Simulation summary

[harmonic transition-state theory on r2SCAN+rVV10//rev-vdW-DF2] the reaction Si3H8* → SiH3SiH2SiH2* + H* on Si-terminated TaSi2(10-12) precovered with 3.9 N(CH3)2 per nm², 1.53 nm² cell (remark: the same calculation in rev-vdW-DF2 missed its lab check on clean surfaces' barriers; the surface itself rearranges; the layer rearranges into a higher form than its reference, and a lower one may exist; any barrier to entering the layer is left out): base-10 logarithm of the reaction probability per incident gas molecule at 300 °C, if not blocked by the layer = -5.2
[harmonic transition-state theory on optB88-vdW//rev-vdW-DF2] the reaction IrCl3* → IrCl2* + Cl* on Si-terminated IrSi(011) (axes b < a < c) precovered with 3.8 N(CH3)2 per nm², 1.57 nm² cell (remark: the same calculation in rev-vdW-DF2 missed its lab check on clean surfaces' barriers; the saddle has no imaginary mode on a rigid slab; the layer rearranges into a higher form than its reference, and a lower one may exist; an earlier saddle may be higher; may be too fast, as any rise to the separated fragments isn't counted): base-10 logarithm of the reaction probability per incident gas molecule at 300 °C, if not blocked by the layer = 0.0
[harmonic transition-state theory on RPBE//rev-vdW-DF2] surface reaction CH3CH2I_ads → CH3CHI_ads + H_ads on Mo(110) with 3.6 × 10¹⁴ cm⁻² of preadsorbed PF3, supercell area of 1.12 nm² (remark: the path may rise further; any barrier to entering the layer is left out; only an estimate, as no saddle converged; further bonds break past the saddle): base-10 logarithm of the reaction probability per incident gas molecule at 300 °C, if not blocked by the layer = -10.1
[harmonic transition-state theory on RPBE//rev-vdW-DF2] Si2Cl6* → SiCl2SiCl3* + Cl* step on Si-terminated Mo3Si(110) at a PF3 precoverage of 3.0 nm⁻², supercell area of 1.35 nm² (remark: the layer rearranges into a higher form than its reference, and a lower one may exist; any barrier to entering the layer is left out; may be too fast, as any rise to the separated fragments isn't counted): base-10 logarithm of the reaction probability per incident gas molecule at 300 °C, if not blocked by the layer = -26.9
[harmonic transition-state theory on rev-vdW-DF2] HCOOH(a) → HCO(a) + OH(a) on oxygen-precovered ruthenium (0001) at 5.9 O nm⁻², supercell area of 1.02 nm² (remark: this method missed its lab check on clean surfaces' barriers; the barrier may be too high, as the path starts above the reactants' lowest state; any barrier to entering the layer is left out): base-10 logarithm of the reaction probability per incident gas molecule at 300 °C, if not blocked by the layer = -3.1
[harmonic transition-state theory on RPBE//rev-vdW-DF2] reaction Ru(acac)2(CO)2* → Ru(acac)2(CO)* + CO* on Al-terminated RuAl(100) precovered with 4.3 C2H5 per nm², 1.61 nm² cell, acac: acetylacetonate (remark: may be too fast, as any rise to the separated fragments isn't counted): base-10 logarithm of the reaction probability per incident gas molecule at 300 °C, if not blocked by the layer = -54.6
[harmonic transition-state theory on rev-vdW-DF2] Cl loss from Si2Cl6* to give SiCl2SiCl3* and Cl* on the Si-terminated (10-12) facet of NbSi2 already carrying 5.2 Br adatoms per nm², supercell area of 1.53 nm² (remark: this method missed its lab check on clean surfaces' barriers; DFT didn't follow the whole path; may be too fast, as any rise to the separated fragments isn't counted): base-10 logarithm of the reaction probability per incident gas molecule at 300 °C, if not blocked by the layer = -8.7
[harmonic transition-state theory on rev-vdW-DF2] SiHCl3* → SiCl3* + H* step on Si-terminated CoSi2(111) at a CH2CHCH2 precoverage of 6.3 nm⁻², supercell area of 1.12 nm² (remark: this method missed its lab check on clean surfaces' barriers; the barrier may be too high, as the path starts above the reactants' lowest state; the surface itself rearranges; the layer rearranges into a higher form than its reference, and a lower one may exist; the search may have missed a lower arrangement of the layer; the barrier may be too low, as DFT didn't follow the whole path; may be too fast, as any rise to the separated fragments isn't counted): base-10 logarithm of the reaction probability per incident gas molecule at 300 °C, if not blocked by the layer = -18.5
[harmonic transition-state theory on RPBE//rev-vdW-DF2] the reaction N2H4* → NH2NH* + H* on Rh(211) precovered with 1.7 hfac per nm², 1.78 nm² cell, hfac: hexafluoroacetylacetonate (remark: the layer has a lower arrangement that the search missed; the barrier may be too high, as the path starts above the reactants' lowest state; the layer rearranges into a higher form than its reference, and a lower one may exist; the search may have missed a lower arrangement of the layer; any barrier to entering the layer is left out): base-10 logarithm of the reaction probability per incident gas molecule at 300 °C, if not blocked by the layer = -5.1
[harmonic transition-state theory on RPBE//rev-vdW-DF2] the reaction SiH3CH3* → CH3* + SiH3* on Si-terminated MnP-type RhSi(011) (axes b < a < c) precovered with 4.4 CH2CHCH2 per nm², 1.58 nm² cell (remark: the barrier may be too high, as the path starts above the reactants' lowest state; the layer rearranges into a higher form than its reference, and a lower one may exist): base-10 logarithm of the reaction probability per incident gas molecule at 300 °C, if not blocked by the layer = -57.1
[harmonic transition-state theory on RPBE//rev-vdW-DF2] dissociation of adsorbed Si2Cl6 into 2 SiCl3* on Ni/Si-terminated NiSi(111) precovered with 1.7 CH2CHCH2 nm⁻², supercell area of 1.16 nm² (remark: the layer rearranges into a higher form than its reference, and a lower one may exist; DFT didn't follow the whole path; may be too fast, as any rise to the separated fragments isn't counted): base-10 logarithm of the reaction probability per incident gas molecule at 300 °C, if not blocked by the layer = -28.1
[harmonic transition-state theory on optB88-vdW//rev-vdW-DF2] reaction SiH3N(CH3)2* → N(CH3)2* + SiH3* on Ni-terminated δ-Ni2Si(100) (axes b < a < c) precovered with 5.7 CO per nm², supercell area of 1.05 nm² (remark: the same calculation in rev-vdW-DF2 missed its lab check on clean surfaces' barriers; the layer rearranges into a higher form than its reference, and a lower one may exist; only an estimate, as no saddle converged; may be too fast, as any rise to the separated fragments isn't counted): base-10 logarithm of the reaction probability per incident gas molecule at 300 °C, if not blocked by the layer = -0.6
[harmonic transition-state theory on optB88-vdW//rev-vdW-DF2] reaction (CH3)2NNH2* → N(CH3)2* + NH2* on Ir(111) precovered with 1.9 hfac per nm², 1.61 nm² cell, hfac: hexafluoroacetylacetonate (remark: the same calculation in rev-vdW-DF2 missed its lab check on clean surfaces' barriers; any barrier to entering the layer is left out; may be too fast, as any rise to the separated fragments isn't counted): base-10 logarithm of the reaction probability per incident gas molecule at 300 °C, if not blocked by the layer = 0.0
[harmonic transition-state theory on RPBE//rev-vdW-DF2] dissociation of adsorbed WO2Cl2 into adsorbed WOCl2 and O on W-covered, Si-terminated tetragonal WSi2(112) (18.5 W nm⁻²), supercell area of 1.24 nm² (remark: the barrier may be too high, as the path starts above the reactants' lowest state; the surface itself rearranges; the layer is metastable; only an estimate, as no saddle converged; may be too fast, as any rise to the separated fragments isn't counted; further bonds break past the saddle): log10 of the reaction probability per incident gas molecule at 300 °C = 0.0
[harmonic transition-state theory on RPBE//rev-vdW-DF2] reaction Co(acac)2* → Co(CH3C(O)CHC(CH2)O)(acac)* + H* on Co/Si-terminated CoSi(100) precovered with 1.9 acac per nm², 1.56 nm² cell, acac: acetylacetonate (remark: any barrier to entering the layer is left out; may be too fast, as any rise to the separated fragments isn't counted): base-10 logarithm of the reaction probability per incident gas molecule at 300 °C, if not blocked by the layer = -32.1
[harmonic transition-state theory on rev-vdW-DF2] the reaction AlI3* → AlI2* + I* on Al-terminated θ-CuAl2(001) precovered with 2.2 Me-amd per nm², 1.83 nm² cell, Me-amd: N,N'-dimethylacetamidinate (remark: this method missed its lab check on clean surfaces' barriers; the layer has a lower arrangement that the search missed; the layer rearranges into a higher form than its reference, and a lower one may exist; may be too fast, as any rise to the separated fragments isn't counted): base-10 logarithm of the reaction probability per incident gas molecule at 300 °C, if not blocked by the layer = 0.0
[harmonic transition-state theory on rev-vdW-DF2] reaction RuCl2(CO)3* → RuCl2(CO)2* + CO* on Ru/Si-terminated CsCl-type RuSi(110) precovered with 6.2 CH3 per nm², supercell area of 0.97 nm² (remark: this method missed its lab check on clean surfaces' barriers; the surface itself rearranges; the layer rearranges into a higher form than its reference, and a lower one may exist; may be too fast, as any rise to the separated fragments isn't counted): base-10 logarithm of the reaction probability per incident gas molecule at 300 °C, if not blocked by the layer = -0.6
[harmonic transition-state theory on rev-vdW-DF2] SiH2I2* dissociation to SiHI2* and H* on CH3CH(CH3)O-precovered (4.4 nm⁻²), Si-terminated C54-TiSi2(111), supercell area of 1.36 nm² (remark: this method missed its lab check on clean surfaces' barriers; the layer has a lower arrangement that the search missed; the surface itself rearranges; counts from the reactant's rearranged layer; the top may be too high, as its layer is in a higher form than the reactant's; the search may have missed a lower arrangement of the layer): base-10 logarithm of the reaction probability per incident gas molecule at 300 °C, if not blocked by the layer = -20.5
[harmonic transition-state theory on optB88-vdW//rev-vdW-DF2] the reaction Ni(Me-amd)2* → Ni(CH3NC(CH3)NCH2)(Me-amd)* + H* on Al/Ni-terminated NiAl(110) precovered with 7.3 CH3 per nm², 1.64 nm² cell, Me-amd: N,N'-dimethylacetamidinate (remark: the same calculation in rev-vdW-DF2 missed its lab check on clean surfaces' barriers; the barrier may be far too high, as the path may not begin at the reactant's lowest pose; the surface itself rearranges; the layer rearranges into a higher form than its reference, and a lower one may exist; may be too fast, as any rise to the separated fragments isn't counted): base-10 logarithm of the reaction probability per incident gas molecule at 300 °C, if not blocked by the layer = -14.4
[harmonic transition-state theory on optB88-vdW//rev-vdW-DF2] surface step Al(C2H5)3(ads) → Al(C2H5)2(ads) + C2H5(ads) on Al/Ir-terminated IrAl(110) with a preadsorbed F coverage of 9.8 nm⁻², supercell area of 1.02 nm² (remark: the same calculation in rev-vdW-DF2 missed its lab check on clean surfaces' barriers; the layer has a lower arrangement that the search missed; the saddle has no imaginary mode on a rigid slab; the surface itself rearranges; the search may have missed a lower arrangement of the layer; may include a further rebuilding of the surface; any barrier to entering the layer is left out; may be too fast, as any rise to the separated fragments isn't counted): base-10 logarithm of the reaction probability per incident gas molecule at 300 °C, if not blocked by the layer = 0.0
[harmonic transition-state theory on optB88-vdW//rev-vdW-DF2] cleavage of MoF6* into MoF5* + F* on a tetragonal MoSi2(112) slab terminated by Si and pre-covered by 3.2 N(CH3)2 per nm², supercell area of 1.24 nm² (remark: the same calculation in rev-vdW-DF2 missed its lab check on clean surfaces' barriers; any barrier to entering the layer is left out; the saddle is mainly another motion than the bond's breaking; may be too fast, as any rise to the separated fragments isn't counted): base-10 logarithm of the reaction probability per incident gas molecule at 300 °C, if not blocked by the layer = 0.0
[harmonic transition-state theory on RPBE//rev-vdW-DF2] the reaction AlH3(N(CH3)3)* → AlH2(N(CH3)3)* + H* on Al-terminated Al3Ta(110) precovered with 7.2 Br per nm², 1.4 nm² cell (remark: the layer has a lower arrangement that the search missed; the surface itself rearranges; may include a further rebuilding of the surface; may be too fast, as any rise to the separated fragments isn't counted): base-10 logarithm of the reaction probability per incident gas molecule at 300 °C, if not blocked by the layer = -16.9